Simulation summary

titanium silicon carbide (P6₃/mmc, #194), H bound to the Ti vacancy, the lowest of the inequivalent Ti sites by r2SCAN (remark: not checked against measurements; the lone vacancy reconstructs, with one Si atom moved from its own site to a site of Ti) => log10 of the vacancies per host atom needed to trap half of the H (100 °C) -17.4, log10 of the vacancies per host atom needed to trap half of the H (400 °C) -9.6, log10 of the vacancies per host atom needed to trap half of the H (800 °C) -6.0
cobalt disilicide (Fm-3m, #225), H bound to the Co vacancy by r2SCAN+rVV10 on rescaled r2SCAN geometries (remark: not checked against measurements) => log10 of the vacancies per host atom needed to trap half of the H (100 °C) -6.7, log10 of the vacancies per host atom needed to trap half of the H (400 °C) -4.0, log10 of the vacancies per host atom needed to trap half of the H (800 °C) -2.8
tantalum disilicide (P6₂22, #180), H bound to the Si vacancy by r2SCAN (remark: not checked against measurements) => log10 of the vacancies per host atom needed to trap half of the H (100 °C) -14.0, log10 of the vacancies per host atom needed to trap half of the H (400 °C) -8.1, log10 of the vacancies per host atom needed to trap half of the H (800 °C) -5.3